Relaxed structures from a DFT study of an ordered monolayer of the sulfonic acid C8H18O3S (R-SO3H → RSO3* + H*, R = octyl, H* on a surface anion) on bare tetragonal SrTiO3(001), SrO-ended

They can include metastable forms, forms that only their symmetry keeps from distorting, and reference structures, such as a clean host or a free molecule. Many lattices were held, and may come from another functional. Learned potentials proposed many of the starting structures, and made any amorphous part.

A slab (24 C, 54 H, 37 O, 3 S, 12 Sr and 8 Ti atoms), relaxed in rev-vdW-DF2 with the first 20 atoms held:
138
Lattice="5.5023 0 0 0 11.0046 0 0 0 42" pbc="T T F"
O 5.495 0.001 1
O 2.754 2.752 1
O 5.495 5.503 1
O 2.754 8.255 1
Sr 2.751 0.003 1.193
Sr 5.499 2.754 1.193
Sr 2.751 5.505 1.193
Sr 5.499 8.256 1.193
Ti 5.501 0.002 2.918
O 1.31 1.441 2.95
Ti 2.749 2.753 2.918
Ti 5.501 5.505 2.918
O 1.31 6.943 2.95
Ti 2.749 8.256 2.918
O 4.061 1.313 2.957
O 4.188 4.064 2.958
O 1.437 4.192 2.951
O 4.061 6.816 2.957
O 4.188 9.567 2.958
O 1.437 9.694 2.951
O 5.502 0.139 4.949
O 2.767 8.203 4.878
O 2.81 2.717 5.018
Sr 5.485 2.75 5.007
Sr 2.758 5.521 5.009
O 5.476 5.483 4.964
Sr 5.485 8.237 4.971
Sr 2.71 10.974 4.971
O 1.248 9.535 6.781
O 3.999 9.795 6.766
Ti 2.726 2.75 6.937
O 1.251 3.989 6.88
Ti 0 5.518 6.872
O 1.532 6.714 6.9
O 4.321 7.014 6.943
Ti 2.741 8.229 6.938
Ti 5.471 10.957 6.858
O 4.037 4.275 7.05
O 1.519 1.27 7.055
O 4.266 1.512 7.159
O 2.762 8.345 8.72
Sr 0.003 2.844 8.922
O 0.065 10.638 8.882
Sr 2.725 10.855 8.939
O 2.631 3.059 9.019
O 0.245 5.601 9.023
Sr 0.019 8.187 9.102
Sr 2.771 5.675 9.225
H 5.249 0.168 9.651
H 2.642 2.577 9.875
H 5.388 5.324 9.904
O 1.672 1.237 10.82
O 4.779 1.219 10.899
O 4.506 4.185 10.866
O 4.007 7.351 11.025
O 1.582 7.666 11.042
O 3.137 9.628 11.119
S 2.88 8.229 11.474
S 0.509 0.785 11.646
O 2.504 5.063 11.889
O 0.502 10.374 11.957
S 3.747 4.315 12.166
O 3.515 3.057 12.847
H 4.852 6.296 12.815
H 0.867 2.714 12.908
H 0.386 4.871 12.867
C 0.611 1.678 13.181
C 4.901 5.257 13.172
C 2.798 8.189 13.26
H 2.667 7.127 13.525
H 1.857 8.726 13.472
H 2.625 1.019 13.602
H 5.098 1.665 13.604
H 4.927 8.364 13.631
H 4.065 9.895 13.599
C 3.987 8.852 13.947
C 1.657 1.091 14.124
H 1.358 0.072 14.424
C 4.712 5.108 14.675
H 4.632 4.036 14.93
H 1.987 3.029 14.999
H 1.332 5.263 15.022
H 3.77 5.583 15.007
H 0.476 6.801 15.16
C 1.788 1.999 15.349
C 0.403 5.725 15.409
C 3.859 8.809 15.472
H 3.861 1.583 15.779
H 3.759 7.761 15.814
H 0.481 8.986 15.841
H 2.923 9.318 15.776
H 0.819 2.03 15.889
H 5.114 10.524 15.88
C 5.044 9.463 16.184
C 2.894 1.59 16.318
H 2.726 0.553 16.669
C 0.354 5.557 16.925
H 3.154 3.564 17.155
H 0.32 4.478 17.174
H 2.483 5.769 17.217
H 4.917 5.994 17.318
H 1.583 7.282 17.358
C 2.986 2.531 17.519
C 1.549 6.207 17.621
C 4.962 9.375 17.708
H 5.061 2.15 18.002
H 2.008 2.55 18.042
H 4.864 8.314 18.009
H 0.761 0.051 18.127
H 1.589 9.494 18.074
H 4.036 9.874 18.053
C 0.663 9.992 18.422
C 4.081 2.168 18.521
H 3.915 1.139 18.894
C 1.544 6.058 19.141
H 4.333 4.157 19.318
H 1.536 4.983 19.407
H 3.673 6.316 19.39
H 2.746 7.808 19.534
H 0.606 6.481 19.553
C 4.156 3.136 19.702
C 2.74 6.738 19.807
C 0.58 9.896 19.946
H 0.73 2.738 20.233
H 3.173 3.167 20.209
H 0.456 8.836 20.237
H 5.168 10.415 20.292
H 1.936 0.544 20.385
H 2.723 9.953 20.359
C 1.802 10.486 20.65
C 5.241 2.774 20.715
H 5.055 1.784 21.162
C 2.75 6.591 21.327
H 5.296 3.511 21.533
H 2.782 5.528 21.621
H 1.712 10.422 21.746
H 1.842 7.032 21.773
H 3.622 7.092 21.778

A slab (24 C, 54 H, 37 O, 3 S, 12 Sr and 8 Ti atoms), relaxed in rev-vdW-DF2 with the first 20 atoms held:
138
Lattice="5.5023 0 0 0 11.0046 0 0 0 42" pbc="T T F"
O 5.495 0.001 1
O 2.754 2.752 1
O 5.495 5.503 1
O 2.754 8.255 1
Sr 2.751 0.003 1.193
Sr 5.499 2.754 1.193
Sr 2.751 5.505 1.193
Sr 5.499 8.256 1.193
Ti 5.501 0.002 2.918
O 1.31 1.441 2.95
Ti 2.749 2.753 2.918
Ti 5.501 5.505 2.918
O 1.31 6.943 2.95
Ti 2.749 8.256 2.918
O 4.061 1.313 2.957
O 4.188 4.064 2.958
O 1.437 4.192 2.951
O 4.061 6.816 2.957
O 4.188 9.567 2.958
O 1.437 9.694 2.951
O 2.767 8.212 4.876
O 5.5 0.14 4.951
O 2.807 2.724 5.017
Sr 5.487 2.746 5.006
Sr 2.76 5.513 5.006
O 5.466 5.481 4.962
Sr 5.492 8.232 4.974
Sr 2.715 10.972 4.972
O 1.249 9.543 6.783
O 4 9.797 6.775
Ti 2.732 2.745 6.939
O 1.243 3.994 6.875
Ti 0.008 5.51 6.872
O 1.527 6.721 6.878
O 4.32 7.019 6.945
Ti 2.755 8.215 6.935
Ti 5.481 10.95 6.86
O 1.512 1.278 7.057
O 4.258 1.521 7.147
O 4.028 4.285 7.059
O 2.736 8.34 8.716
Sr 5.497 2.847 8.915
O 0.055 10.657 8.892
Sr 2.736 10.843 8.925
O 2.633 3.061 9.018
O 0.258 5.612 9.012
Sr 0.038 8.196 9.103
Sr 2.784 5.67 9.229
H 5.271 0.185 9.677
H 2.608 2.561 9.866
H 5.399 5.331 9.892
O 1.769 1.223 10.837
O 4.873 1.247 10.922
O 4.53 4.207 10.857
O 4.017 7.337 11.008
O 1.597 7.68 11.049
O 3.182 9.623 11.095
S 2.905 8.231 11.466
S 0.598 0.803 11.669
O 2.524 5.055 11.897
O 0.57 10.395 11.993
S 3.78 4.323 12.164
O 3.573 3.06 12.841
H 4.878 6.312 12.806
H 0.972 2.743 12.906
H 0.413 4.888 12.871
C 0.704 1.714 13.192
C 4.926 5.275 13.168
C 2.833 8.206 13.253
H 2.703 7.146 13.527
H 1.891 8.743 13.461
H 5.187 1.717 13.605
H 4.962 8.39 13.625
H 4.095 9.918 13.567
H 2.709 1.052 13.653
C 4.019 8.88 13.93
C 1.733 1.133 14.157
H 1.426 0.119 14.465
C 4.731 5.136 14.672
H 4.657 4.065 14.936
H 2.031 3.086 15.013
H 1.347 5.306 15.033
H 3.783 5.607 14.996
H 0.481 6.841 15.143
C 1.845 2.057 15.373
C 0.413 5.769 15.407
C 3.884 8.861 15.455
H 2.943 9.369 15.746
H 3.923 1.69 15.826
H 3.791 7.818 15.815
H 0.503 9.063 15.829
H 5.122 10.594 15.838
H 0.872 2.082 15.906
C 5.061 9.537 16.161
C 2.95 1.678 16.356
H 2.802 0.64 16.711
C 0.354 5.624 16.926
H 3.143 3.664 17.183
H 0.329 4.549 17.193
H 2.479 5.86 17.231
H 4.911 6.059 17.305
H 1.565 7.367 17.331
C 3.007 2.628 17.552
C 1.538 6.298 17.618
C 4.976 9.474 17.686
H 4.889 8.417 18.005
H 1.601 9.624 18.048
H 4.043 9.97 18.021
H 0.755 0.172 18.073
H 5.09 2.32 18.051
H 2.027 2.618 18.07
C 0.669 10.118 18.388
C 4.107 2.305 18.562
H 3.974 1.272 18.935
C 1.523 6.184 19.141
H 4.3 4.3 19.359
H 1.52 5.116 19.431
H 3.648 6.466 19.394
H 0.579 6.611 19.535
H 2.708 7.953 19.502
C 4.139 3.276 19.743
C 2.709 6.888 19.799
C 0.59 10.05 19.914
H 3.146 3.286 20.232
H 0.479 8.995 20.226
H 1.93 0.72 20.311
H 0.711 2.921 20.313
H 2.732 10.137 20.324
H 5.174 10.565 20.252
C 1.807 10.668 20.603
C 5.213 2.941 20.776
H 5.038 1.95 21.226
C 2.713 6.775 21.322
H 5.239 3.683 21.59
H 2.754 5.719 21.638
H 1.719 10.632 21.7
H 1.798 7.215 21.753
H 3.577 7.295 21.765

A slab (24 C, 54 H, 37 O, 3 S, 12 Sr and 8 Ti atoms), relaxed in rev-vdW-DF2 with the first 20 atoms held:
138
Lattice="5.5023 0 0 0 11.0046 0 0 0 42" pbc="T T F"
O 5.495 0.001 1
O 2.754 2.752 1
O 5.495 5.503 1
O 2.754 8.255 1
Sr 2.751 0.003 1.193
Sr 5.499 2.754 1.193
Sr 2.751 5.505 1.193
Sr 5.499 8.256 1.193
Ti 5.501 0.002 2.918
O 1.31 1.441 2.95
Ti 2.749 2.753 2.918
Ti 5.501 5.505 2.918
O 1.31 6.943 2.95
Ti 2.749 8.256 2.918
O 4.061 1.313 2.957
O 4.188 4.064 2.958
O 1.437 4.192 2.951
O 4.061 6.816 2.957
O 4.188 9.567 2.958
O 1.437 9.694 2.951
O 2.724 2.823 4.875
O 0.012 10.854 4.945
Sr 2.754 0.021 4.974
Sr 0.001 2.782 4.97
O 0.015 5.527 4.97
Sr 2.731 5.474 4.997
O 2.752 8.296 5.022
Sr 5.5 8.251 5.016
O 4.237 1.466 6.699
O 1.493 1.217 6.793
Ti 5.449 0.047 6.852
Ti 2.703 2.748 6.932
O 3.992 4.302 6.907
Ti 5.461 5.494 6.879
Ti 2.713 8.238 6.944
O 1.204 3.999 6.963
O 1.541 6.72 6.97
O 4.314 7.032 6.96
O 1.277 9.478 7.114
O 4.028 9.748 7.125
O 2.853 2.663 8.708
Sr 2.657 0.128 8.937
O 0.041 0.396 8.856
O 0.057 5.435 9.046
O 2.831 7.944 9.039
Sr 5.459 8.178 8.976
Sr 5.434 2.833 9.139
Sr 2.675 5.31 9.107
H 5.178 10.879 9.61
H 2.639 8.386 9.895
H 5.344 5.73 9.974
O 1.537 9.735 10.74
O 4.653 9.837 10.87
O 1.562 3.365 10.998
O 3.066 1.36 11.079
O 3.984 3.619 11.114
O 4.896 6.889 11.194
S 2.826 2.753 11.473
O 2.588 6.143 11.512
S 0.407 10.25 11.587
O 0.444 0.672 11.844
S 3.759 6.765 12.164
H 4.635 4.717 12.892
O 3.435 8.002 12.851
H 0.805 8.371 12.879
C 0.549 9.407 13.143
C 2.657 2.694 13.251
H 1.761 2.066 13.39
C 4.331 5.63 13.423
H 2.555 10.146 13.458
H 4.024 1.072 13.612
H 4.789 2.655 13.63
H 2.419 3.721 13.571
H 5.046 9.42 13.59
H 0.856 6.315 13.708
C 3.881 2.112 13.95
H 3.429 5.421 14.024
C 1.622 10.036 14.034
C 5.441 6.176 14.309
H 1.299 0.038 14.351
H 5.149 7.163 14.708
H 2.114 8.128 14.877
H 0.505 4.229 15.071
C 1.869 9.137 15.248
C 3.753 2.163 15.474
C 0.205 5.216 15.47
H 3.902 9.799 15.55
H 2.861 1.589 15.789
H 3.574 3.207 15.798
H 0.935 9.042 15.836
H 5.162 0.572 15.88
H 0.381 2.182 15.853
H 2.223 5.851 15.94
H 4.759 5.046 16.019
C 4.991 1.619 16.189
C 3.001 9.603 16.163
C 1.255 5.707 16.46
H 2.734 10.565 16.641
H 3.662 7.633 16.745
H 0.966 6.707 16.834
C 3.337 8.57 17.24
H 1.732 3.757 17.253
C 1.443 4.753 17.637
C 4.897 1.687 17.713
H 5.331 9.282 17.69
H 2.414 8.31 17.792
H 4.704 2.733 18.02
H 0.873 0.148 18.09
H 4.019 1.104 18.051
H 1.518 1.79 18.126
H 0.47 4.611 18.147
H 3.453 5.367 18.143
C 4.409 9.006 18.238
C 0.648 1.177 18.428
C 2.48 5.224 18.653
H 5.051 7.007 18.737
H 4.077 9.924 18.76
H 2.19 6.22 19.036
C 4.74 7.926 19.268
H 2.936 3.268 19.426
H 1.258 8.595 19.748
C 2.661 4.26 19.824
H 3.819 7.658 19.817
C 0.526 1.189 19.952
H 5.176 0.551 20.25
H 0.271 2.211 20.29
H 1.691 4.124 20.337
H 4.699 4.845 20.349
C 0.321 8.328 20.265
H 2.081 10.708 20.328
H 2.645 1.383 20.444
C 1.796 0.715 20.66
C 3.716 4.712 20.833
H 0.012 9.202 20.861
H 0.549 7.507 20.965
H 3.442 5.677 21.292
H 3.839 3.977 21.645
H 1.665 0.684 21.754

A slab (8 C, 18 H, 17 O, 1 S, 6 Sr and 4 Ti atoms), relaxed in rev-vdW-DF2 with the first 10 atoms held:
54
Lattice="5.5023 0 0 0 5.5023 0 0 0 42" pbc="T T F"
O 5.495 0.001 1
O 2.754 2.752 1
Sr 2.751 0.003 1.193
Sr 5.499 2.754 1.193
Ti 5.501 0.002 2.918
O 1.31 1.441 2.95
Ti 2.749 2.753 2.918
O 4.061 1.313 2.957
O 4.188 4.064 2.958
O 1.437 4.192 2.951
O 2.765 2.697 4.931
Sr 2.734 0 4.962
O 0.005 0.084 4.961
Sr 5.49 2.729 4.983
O 1.203 3.996 6.848
O 3.988 4.31 6.838
Ti 0.011 5.452 6.836
O 1.505 1.223 7.035
Ti 2.782 2.735 7.017
O 4.299 1.498 7.092
O 2.726 2.987 8.805
Sr 2.763 5.456 8.855
Sr 0.109 2.65 8.987
O 0.119 5.164 9.082
H 5.393 0.064 9.945
O 4.05 1.297 10.699
O 1.629 1.501 10.954
S 2.946 1.833 11.564
O 3.133 3.237 11.913
H 5.056 0.206 12.739
H 2.551 5.377 12.771
C 3.021 0.831 13.053
C 4.436 0.584 13.57
H 2.377 1.344 13.788
H 4.898 1.53 13.91
H 0.84 4.163 14.292
H 3.852 4.167 14.35
C 4.415 5.053 14.7
C 0.303 4.607 15.153
H 0.9 5.487 15.465
H 3.854 5.455 15.566
H 2.133 2.62 15.863
H 5.115 2.741 15.998
C 0.25 3.596 16.299
C 1.619 3.074 16.734
H 2.256 3.923 17.048
H 5.244 4.056 17.169
H 3.456 1.072 17.467
H 0.917 1.197 17.545
C 1.545 2.049 17.867
C 2.918 1.541 18.308
H 3.547 2.368 18.677
H 1.022 2.501 18.73
H 2.837 0.793 19.112

A slab (8 C, 18 H, 17 O, 1 S, 6 Sr and 4 Ti atoms), relaxed in rev-vdW-DF2 with the first 10 atoms held:
54
Lattice="5.5023 0 0 0 5.5023 0 0 0 42" pbc="T T F"
O 5.495 0.001 1
O 2.754 2.752 1
Sr 2.751 0.003 1.193
Sr 5.499 2.754 1.193
Ti 5.501 0.002 2.918
O 1.31 1.441 2.95
Ti 2.749 2.753 2.918
O 4.061 1.313 2.957
O 4.188 4.064 2.958
O 1.437 4.192 2.951
O 2.712 2.721 4.932
O 0.044 0.036 4.955
Sr 2.748 0.003 4.976
Sr 5.501 2.75 4.976
O 4.104 4.174 6.843
Ti 0 5.492 6.838
O 4.168 1.392 6.931
O 1.325 4.105 6.941
O 1.389 1.32 7.041
Ti 2.755 2.751 7.016
O 2.828 2.836 8.849
Sr 5.479 2.75 8.842
Sr 2.793 5.485 8.841
O 5.29 5.359 9.016
H 0.29 0.028 9.856
O 1.618 0.444 10.943
O 0.176 2.382 11.245
H 2.857 2.823 11.81
S 1.019 1.388 11.965
C 2.407 2.272 12.654
O 0.313 0.683 13.013
H 3.127 1.501 12.98
H 3.576 4.634 13.431
H 1.186 3.874 13.457
C 1.993 3.2 13.794
C 3.187 4.029 14.273
H 1.591 2.594 14.626
H 4.017 3.356 14.562
H 4.408 0.88 15.02
H 2 0.107 15.155
C 2.843 4.953 15.444
C 4.038 0.297 15.884
H 4.877 5.131 16.163
H 2.48 4.346 16.297
H 5.279 2.686 16.549
H 2.904 1.914 16.778
C 3.747 1.246 17.045
C 4.963 2.093 17.428
H 0.309 1.422 17.661
H 3.409 0.667 17.928
H 3.867 3.712 18.397
C 4.704 3.026 18.61
H 0.087 3.639 18.846
H 4.442 2.452 19.515

A slab (8 C, 18 H, 17 O, 1 S, 6 Sr and 4 Ti atoms), relaxed in rev-vdW-DF2 with the first 10 atoms held:
54
Lattice="5.5023 0 0 0 5.5023 0 0 0 42" pbc="T T F"
O 5.495 0.001 1
O 2.754 2.752 1
Sr 2.751 0.003 1.193
Sr 5.499 2.754 1.193
Ti 5.501 0.002 2.918
O 1.31 1.441 2.95
Ti 2.749 2.753 2.918
O 4.061 1.313 2.957
O 4.188 4.064 2.958
O 1.437 4.192 2.951
O 2.788 2.761 4.93
O 5.436 0.005 4.964
Sr 0.004 2.75 4.987
Sr 2.77 5.498 4.973
Ti 0.04 0.034 6.836
O 1.538 1.17 6.85
O 1.171 3.978 6.898
Ti 2.766 2.799 7.008
O 3.974 4.326 7.05
O 4.331 1.534 7.053
O 2.554 2.68 8.78
Sr 2.818 0.12 8.94
Sr 0.061 2.828 9.002
O 0.273 5.477 9.158
H 5.411 0.119 10.055
O 3.627 4.074 10.871
O 4.04 1.664 10.954
O 1.753 2.512 11.404
S 3.195 2.781 11.468
H 5.11 4.375 12.721
C 3.557 2.971 13.222
H 0.211 2.911 13.505
C 4.895 3.65 13.524
H 2.717 3.592 13.577
H 3.457 1.968 13.669
H 0.749 0.422 14.221
C 4.848 4.407 14.855
H 3.953 5.06 14.854
C 0.575 5.281 15.107
H 1.475 4.645 15.208
H 1.753 2.244 15.726
H 4.711 3.702 15.697
H 5.009 1.262 16.257
C 0.427 0.654 16.353
C 1.613 1.585 16.605
H 2.542 0.989 16.691
H 0.273 0.009 17.241
H 2.761 4.079 17.259
H 0.513 3.029 17.776
C 1.447 2.443 17.861
C 2.623 3.388 18.106
H 3.563 2.824 18.23
H 1.312 1.78 18.735
H 2.475 3.996 19.013

A slab (16 C, 36 H, 48 O, 2 S, 18 Sr and 12 Ti atoms), relaxed in rev-vdW-DF2 with the first 30 atoms held:
132
Lattice="-5.5023 11.0046 0 -5.5023 -5.5023 0 0 0 42" pbc="T T F"
O -5.509 0.001 1
O -0.007 0.001 1
O -8.251 2.752 1
O -2.748 2.752 1
O -5.509 5.503 1
O -8.251 8.255 1
Sr -5.506 -2.748 1.193
Sr -8.254 0.002 1.193
Sr -2.751 0.002 1.193
Sr -5.506 2.754 1.193
Sr -8.254 5.505 1.193
Sr -5.506 8.256 1.193
O -4.192 -4.062 2.95
Ti -2.753 -2.749 2.918
Ti -5.504 0.002 2.918
Ti -0.002 0.002 2.918
O -4.192 1.441 2.95
Ti -8.255 2.753 2.918
Ti -2.753 2.753 2.918
Ti -5.504 5.505 2.918
O -4.192 6.943 2.95
O -6.817 -1.438 2.958
O -4.065 -1.311 2.951
O -6.943 1.313 2.957
O -1.441 1.313 2.957
O -6.817 4.064 2.958
O -9.568 4.192 2.951
O -4.065 4.192 2.951
O -6.943 6.816 2.957
O -6.817 9.567 2.958
Sr -8.226 0.019 4.941
O -5.458 0.02 4.923
O -2.695 2.637 4.912
O -8.257 2.781 4.917
O -5.61 5.578 4.899
Sr -5.543 -2.706 4.953
O -0.049 0.027 5.023
Sr -2.828 0.07 4.997
Sr -5.504 2.733 4.979
Sr -8.189 5.425 4.989
O -8.236 8.219 5.013
Sr -5.454 8.219 4.952
O -4.048 4.209 6.643
O -6.741 -1.509 6.791
O -4.254 7.009 6.821
Ti -2.768 -2.767 6.869
O -7.011 1.245 6.89
O -6.794 4.021 6.935
O -9.544 4.244 6.947
Ti -5.457 5.469 6.925
Ti -5.508 10.993 6.887
O -4.018 -1.294 6.963
Ti -5.56 -0.002 6.999
O -4.228 1.467 7.006
Ti -8.245 2.712 6.98
Ti -2.783 2.807 6.969
O -4.255 -4.019 7.065
O -7.026 6.795 7.118
O -6.786 9.512 7.081
O -1.46 1.239 7.17
O -5.275 5.417 8.736
Sr -5.634 -2.684 8.816
Sr -2.942 0.041 8.836
O -2.809 3.102 8.777
Sr -5.426 8.146 8.798
O -5.613 -0.075 8.883
O -8.302 2.687 8.873
Sr -8.146 5.316 8.867
Sr -5.433 2.807 8.978
Sr -8.282 0.063 9.062
O -3.004 -2.521 9.228
O -10.697 5.221 9.197
H -0.172 0.109 9.955
H -8.121 8.062 10.021
O -1.5 1.342 10.701
O -3.915 1.72 10.896
O -6.48 4.337 10.925
O -6.626 6.777 10.871
O -4.423 5.721 11.32
S -5.88 5.598 11.434
S -2.597 1.947 11.541
H -2.178 -0.934 11.937
H -3.896 -0.472 11.871
O -2.304 3.31 11.946
H -9.089 3.318 11.992
H -3.123 -3.12 12.184
H -9.115 5.684 12.185
H -5.347 8.648 12.225
H -5.34 -5.157 12.441
H -4.799 -2.581 12.404
C -3.017 -0.538 12.54
H -5.59 2.639 12.753
C -4.38 8.717 12.754
C -3.866 -2.825 12.951
C -2.678 0.879 12.992
C -9.886 5.727 12.981
C -6.237 5.592 13.191
H -7.17 3.128 13.342
H -7.331 5.527 13.263
H -4.206 7.757 13.261
H -1.712 0.956 13.516
C -3.349 -1.556 13.631
H -5.99 0.261 13.604
H -3.466 1.311 13.63
C -6.109 3.05 13.635
H -5.919 6.578 13.559
C -9.868 4.394 13.725
C -4.111 -4.041 13.84
H -4.473 4.493 13.788
C -5.563 4.451 13.958
H -7.596 0.789 14.09
H -2.452 -1.785 14.238
H -4.109 -1.148 14.321
H -6.567 -2.072 14.397
H -8.963 4.342 14.36
H -5.224 9.835 14.421
H -4.949 -3.857 14.538
C -6.556 0.685 14.457
H -8.723 6.784 14.474
C -6.005 2.069 14.804
H -2.646 3.947 14.952
H -5.725 4.665 15.032
H -4.952 1.982 15.141
C -7.1 -1.672 15.279
C -6.531 -0.297 15.629
H -6.562 2.477 15.671
H -5.49 -0.411 15.995
H -1.952 1.858 16.165
C -1.527 2.838 16.438
H -7.101 0.13 16.477
H -5.986 -2.831 16.758
H -2.085 3.209 17.314

A slab (16 C, 36 H, 48 O, 2 S, 18 Sr and 12 Ti atoms), relaxed in rev-vdW-DF2 with the first 30 atoms held:
132
Lattice="-5.5023 11.0046 0 -5.5023 -5.5023 0 0 0 42" pbc="T T F"
O -5.509 0.001 1
O -0.007 0.001 1
O -8.251 2.752 1
O -2.748 2.752 1
O -5.509 5.503 1
O -8.251 8.255 1
Sr -5.506 -2.748 1.193
Sr -8.254 0.002 1.193
Sr -2.751 0.002 1.193
Sr -5.506 2.754 1.193
Sr -8.254 5.505 1.193
Sr -5.506 8.256 1.193
O -4.192 -4.062 2.95
Ti -2.753 -2.749 2.918
Ti -5.504 0.002 2.918
Ti -0.002 0.002 2.918
O -4.192 1.441 2.95
Ti -8.255 2.753 2.918
Ti -2.753 2.753 2.918
Ti -5.504 5.505 2.918
O -4.192 6.943 2.95
O -6.817 -1.438 2.958
O -4.065 -1.311 2.951
O -6.943 1.313 2.957
O -1.441 1.313 2.957
O -6.817 4.064 2.958
O -9.568 4.192 2.951
O -4.065 4.192 2.951
O -6.943 6.816 2.957
O -6.817 9.567 2.958
Sr -5.491 -2.676 4.949
O -2.75 -2.732 4.93
O -5.513 0.001 4.915
O -2.759 2.777 4.898
O -5.488 5.515 4.937
Sr -2.797 -0.025 4.967
Sr -5.454 2.745 4.962
O -8.357 2.789 5.009
O -10.939 5.374 4.99
Sr -2.759 5.47 4.971
Sr -8.196 5.567 4.961
Sr -5.558 8.205 4.968
O -1.186 1.507 6.81
O -4.274 -1.513 6.912
O -7.022 -1.207 6.917
Ti -0.011 -0.002 6.854
O -3.973 1.221 6.851
O -6.734 1.569 6.902
Ti -8.26 2.74 6.876
Ti -2.73 2.739 6.911
O -4.281 3.982 6.926
O -7.059 4.267 6.931
O -9.49 6.704 6.913
O -6.754 7.011 6.887
Ti -2.794 -2.738 7.01
O -1.5 -1.226 7.014
Ti -5.509 0.044 6.987
Ti -5.515 5.471 7.002
O -3.969 6.745 7.035
O -9.766 3.977 7.27
O -2.717 2.662 8.736
Sr -5.556 -2.66 8.842
Sr -8.26 5.527 8.803
Sr -5.667 8.092 8.844
O -5.478 0.059 8.867
Sr -2.803 0.1 8.91
Sr -5.372 2.771 8.92
Sr -2.733 5.398 8.897
O -5.586 5.506 8.885
O -8.278 8.192 8.889
O -5.657 -5.153 9.035
O -7.902 2.573 9.122
H -5.606 10.87 9.884
H -8.414 2.675 9.953
O -3.678 3.821 11.011
O -6.774 -2.254 11.058
O -9.156 4.821 11.121
O -5.98 9.553 11.193
O -2.984 1.455 11.278
O -4.17 7.936 11.333
S -2.635 2.874 11.501
S -10.095 3.814 11.663
H -7.439 0.193 12.069
H -7.091 2.663 12.187
H -7.167 5.031 12.4
H -5.407 5.023 12.361
H -5.461 2.154 12.645
H -4.987 -4.004 12.701
H -6.102 -0.439 13.024
C -6.273 5.025 13.046
C -7.111 -0.001 13.105
C -6.438 2.465 13.06
C -2.583 3.081 13.282
H -6.438 7.18 13.28
C -10.077 3.982 13.439
H -8.998 6.381 13.398
H -4.434 -1.684 13.525
C -4.56 -4.439 13.622
H -0.805 -0.251 13.606
H -1.676 2.536 13.587
H -3.455 2.538 13.671
H -9.012 3.949 13.716
H -3.603 4.938 13.653
C -2.586 4.529 13.768
H -5.061 8.574 13.813
C -7.057 1.322 13.863
C -6.291 3.748 13.884
C -6.269 6.288 13.904
C -10.765 5.24 13.959
H -8.086 1.616 14.15
H -2.936 -2.222 14.288
H -4.076 0.67 14.347
H -5.311 6.41 14.44
C -4.02 -2.085 14.47
H -5.387 3.69 14.521
H -7.136 3.81 14.601
H -7.067 6.257 14.666
C -4.66 -3.436 14.771
H -6.505 1.185 14.813
H -2.385 4.499 14.857
H -5.723 -3.284 15.044
H -2.553 0.193 15.092
H -10.809 5.124 15.059
C -3.634 0.301 15.29
C -4.229 -1.071 15.594
H -4.186 -3.874 15.672
H -5.315 -0.96 15.785
H -3.423 2.299 16.165
C -3.852 1.315 16.412
H -3.794 -1.466 16.533
H -4.926 1.462 16.614
H -3.382 0.972 17.348
